Computed values

- RbHS (space group P21/m), neutral H interstitial, 36-atom cell: AK13 computed widest band gap in the vicinity of the Fermi level 4.872 eV, computed gap between the highest occupied and lowest unoccupied levels 0.000 eV
- tetragonal Ti2MoMn3 (space group P4/mmm): PET-OMat-S (machine-learned potential) C44 63.03 GPa, νH 0.307, vL (polycrystal) 6.405 km s⁻¹, transverse wave speed cT in a polycrystalline solid 3.382 km s⁻¹, Debye temperature from elastic constants 475.9 K
- monoclinic Co3Ge2 (space group C2/m): MACE-MPA-0 (machine-learned potential) mean atomic volume 13 Å³/atom
- orthorhombic InAl3PAs3 (space group Pmm2), Mg_Al (site 3 of 3), 1 in 12: r2SCAN+D3(BJ)-ATM substitution energy 0.9 eV